Compound  Space group  System  Theory  Remark  Result
the gas-phase reaction Ge(NEt2)2 → GeH(NEt2) + EtN=CHMe  -  -  transition-state theory on CCSD(T)//PBE0-D3(BJ)  not checked against measurements  log10 k∞ (s⁻¹) at 200 °C -1.9; log10 k∞ (s⁻¹) at 300 °C 0.8; log10 k∞ (s⁻¹) at 400 °C 2.7
(110) ZnF2 surface  -  reaction Zn* + 2 F* + Si(CH3)3(OCH3)(g) → Zn vacancy + ZnF(OCH3)(g) + SiF(CH3)3(g) at a top Zn atom (originally bonded to 5 F), surface area of 1.65 nm² per cell  r2SCAN+rVV10  this method missed its lab check on which materials etch  overall reaction energy per atom removed 3.84 eV
Si3N4 capped with SiO2  -  N atom (bonded to 4 Si at 1.79 to 1.83 Å; 1.8 Å from the defect's centre; 5.6 Å into the amorphous Si3N4 from the interface) at a Si dangling bond (backed by three N) (charge +1; 6.4 Å into the amorphous Si3N4 from the interface) in a stack  PBEsol ΔSCF on HSE06 geometries  atoms' shifts narrowly missed their lab check; one small model of the interface  ΔBE (N 1s, same atom, with defect minus without) 1.97 eV; initial-state component of the N 1s CLS vs. the same atom in the defect-free cell 2.09 eV; final-state contribution to the N 1s core-level shift relative to the same atom without the defect -0.12 eV
formation of neutral [Ge(OH)4] plus H2O and H⁺ from the [Ge(OH)3(H2O)2]⁺ cation in water  -  -  ωB97M-V/SMD//B3LYP-D4 with 12 explicit outer waters plus a DLPNO-CCSD(T) correction found without them  the same calculation in ωB97M-V/SMD missed its lab check; the method's mean absolute error on like measurements is 1.9 log units  −log₁₀ K_a (T = 25 °C) -2.1
non-crystalline SiO2 with 4.1 surface OH groups per square nanometer  -  reaction O-H* + HfCp(NMe2)3 → O-Hf(C5H5)(NMe2)2* + HNMe2 (HfCp(NMe2)3 = (cyclopentadienyl)tris(dimethylamido)hafnium) at a full inhibitor layer of trimethoxy(phenyl)silane (bound by SiPh(OMe)3 + H* → SiC8H11O2* + CH4O; 2.1 per nm²), A = 1.45 nm² per cell  ωB97M-V//r2SCAN+rVV10  not checked against measurements; an unconfirmed saddle; one patch of a glass that a learned potential made; the slab has a lower form  ΔE‡ relative to the separated reactants -0.28 eV; surface reaction barrier starting from the adsorbed state 0.60 eV; change in transition-state energy on inhibition, inhibited minus uninhibited, most favourable site on each surface 1.43 eV
θ-Al2O3  C2/m  Mg on Al's site next to interstitial H, in its lowest form at each charge  r2SCAN  not checked against measurements  lowest eigenvalue of the elastic dipole tensor in charge state 0 (positive for lattice expansion) 2.9 eV; middle principal value of the elastic dipole tensor P_ij at q = 0 (positive = expands the crystal) 9.7 eV; largest eigenvalue of the defect force-dipole tensor at charge 0 (positive when the defect expands the lattice) 11.7 eV
elemental silver  Fm-3m  freestanding 2.37-nm-thick (111)-oriented thin film, thickness of 10 atomic planes  RPBE on rescaled r2SCAN geometries  -  g(E_F), electronic density of states per atom at the Fermi level 0.289 states/(eV atom)
gold  Fm-3m  isolated [111] nanowire with a diameter of 0.77 nm, made, periodic cell of 19 atoms, current parallel to the wire, at 300 K  PBEsol + non-self-consistent spin-orbit coupling on rescaled r2SCAN geometries  not checked against measurements; partly reconstructed from the ideal cut  ballistic conductance G_b 3.85 G₀; area-normalized ballistic conductance 0.653 ×10¹⁵ S/m²; ballistic G/A as a fraction of the bulk value 0.764; conductivity ratio σ/σ_bulk assuming equal, constant relaxation times 0.485
single F atom inserted into amorphous TiN  -  one structural model, energetically preferred site, distances to Ti: 2.07, 2.14, 2.57 Å  r2SCAN  a most stable site has a host atom moved to another place, and a lower one may have been missed; a learned potential made the glass  fluorine vibrational wavenumber in the fixed host (lowest of three modes) 164 1/cm; second-highest of the three vibrational frequencies of F in the frozen host 191 1/cm; highest of the three normal-mode frequencies of fluorine in a rigid host 338 1/cm
non-crystalline HfO2 with 6.7 surface OH groups per square nanometer  -  GeH4 adsorbed, A = 1.19 nm² per cell  transition-state theory on ωB97M-V//r2SCAN+rVV10  not checked against measurements; one patch of a glass that a learned potential made  Arrhenius activation energy of molecular desorption at 250 °C 0.35 eV; lg(k_des/s⁻¹), molecular desorption, T = 150 °C 9.8; lg(k_des/s⁻¹), molecular desorption, T = 250 °C 10.6; lg(k_des/s⁻¹), molecular desorption, T = 350 °C 11.1; lg(k_des/s⁻¹), molecular desorption, T = 450 °C 11.5
a shorted capacitor of polar (Pca21) Hf0.5Zr0.5O2 (001) between Mo(110) electrodes  -  8 cation planes thick, ordered alloy, bcc Mo strained to fit the film, abrupt single-domain model, polarization counted from cubic fluorite, with 1/2 O removed for each outermost cation at its top interface, polarized away from the top interface  r2SCAN+rVV10  not checked against measurements  top-contact Schottky barrier for electrons minus that of the stoichiometric contact -0.14 eV
clean (100)-oriented TiN surface  -  reaction SiMe3(NMe2) → C5H14NSi* + H* (by C-H scission, on the surface's metal atoms; SiMe3(NMe2) = (dimethylamino)trimethylsilane), A = 1.16 nm² per cell  r2SCAN+rVV10  -  d_TS(C–H) of the bond cleaved in the reaction 1.67 Å; minimum possible magnitude of the transition state's imaginary frequency 1008 1/cm; zero-point correction to the TS energy referenced to the separated reactants -0.11 eV
vacant O site in amorphous In–Ga–Zn oxide (In:Ga:Zn = 2:1:3)  -  sample-averaged value  DD-PBE0 + transition-state theory with r2SCAN prefactors  a learned potential made the glass; not checked against measurements  E_a from an Arrhenius fit of the defect diffusivity over 100–400 °C, charge state +2 1.40 eV
In2O3 with an amorphous structure  -  O atom (bonded to 4 In; 3.39 Å from the defect) at interstitial H (charge -1; as H on metal; nearest metals In at 1.8 Å, In at 2.0 Å, In at 2.5 Å, In at 3.3 Å and In at 3.7 Å)  r2SCAN  not checked against measurements; a learned potential made the glass; usually not the lowest form at this charge; without the cell's charged background, about 0.2 eV higher per unit of positive charge; with the core hole its sign may differ  O 1s binding energy shift in the initial-state approximation, relative to the O mean in the pristine film -0.35 eV; O 1s binding energy shift in the initial-state approximation, relative to the same atom without the defect -0.21 eV
gallium(III) nitride  -  N-site B  r2SCAN with HSE06 band edges  the host's gap may be too narrow  ε(0/-) − E_v 1.79 eV; E_c − ε(0/-) 1.42 eV; ε(-/2-) − E_v 2.50 eV; E_c − ε(-/2-) 0.72 eV
gas-phase dissociative electron attachment e⁻ + EtC≡CEt → CH3CH2CCCH2CH2⁻ + H  -  parent molecule: 3-hexyne  CCSD(T)//ωB97X-D3(BJ)  not checked against measurements  thermodynamic threshold energy at 0 K 4.14 eV